DFT results

Y₄Au₃Zn [P4/mmm, tetragonal], (110) face, d_slab = 12.6 Å by DFT (PBEsol) → work function 3.44 eV